DFT results

DD-PBE0 on HSE06 geometries predicts that Hg at the Ge position in tetragonal GeO2 (charge 0, spin 1, about D2h symmetry, nucleus: Hg with 6 O at 2.06 to 2.08 Å, part of the defect and with the most spin) (remark: the isotropic part lacks core polarization) has an isotropic ¹⁹⁹Hg hyperfine coupling a of -1314 MHz and an anisotropic ¹⁹⁹Hg hyperfine constant b (A∥ = a + 2b) of -21.5 MHz.